{"formula": "chlorinated monoclinic HfO₂(-111) surface with 2.3 terminal and 6.9 bridging Cl atoms per nm²", "case": "reaction Cl* + MoF6 → F* + MoF5Cl, 1.31 nm² cell", "xc": "r2SCAN+rVV10", "remark": "this method missed its lab check on barriers; includes the strain of a crowded layer; the saddle covers only part of the step", "activation barrier (from the adsorbed state) [eV]": 0.76, "transition-state energy (relative to the separated reactants) [eV]": 0.44}
{"formula": "SiOCH model surface of methylated a-SiO₂ (2.8 Si-CH₃/nm², 1.4 OH/nm²)", "case": "reaction Ru(tmm)(CO)3 → Ru(tmm)(CO)2* + CO (Ru(tmm)(CO)3 = tricarbonyl(trimethylenemethane)ruthenium) at a full inhibitor layer of bis(dimethylamino)dimethylsilane (bound by SiMe2(NMe2)2 + H* → SiC4H12N* + C2H7N; 0.7 per nm²), 1.45 nm² cell, gas at 10 Pa", "xc": "transition-state theory on optB88-vdW//r2SCAN+rVV10", "remark": "not checked against measurements; a spectator ligand has slipped on or left its metal; from a constrained structure, not a true saddle; one patch of a glass that a learned potential made; the constraint may raise the top; the slab may have a lower form; the true top may be higher; with estimated vibrations", "log10 of the rate constant of the reaction from the adsorbed state in s⁻¹ (250 °C)": -9.4}